First-principles data

| formula | system | theory | remark | free-surface segregation energy from a substitutional site in bulk NiAl (negative if bound) (solute on the SiC fracture surface) [eV] |
|---|---|---|---|---|
| Ti in place of Ni at the NiAl(110) / 3C-SiC(111) (Si-terminated) coincidence interface | one solute per 1.16 nm² of interface, lattice-matched at 10:14 surface cells with a 10.9° twist, mismatch strain of 1.4% and -0.6% taken up by SiC | r²SCAN | not checked against measurements; an idealized interface, with no sites tried inside the SiC; includes a transfer of charge that parted faces wouldn't have | -1.11 |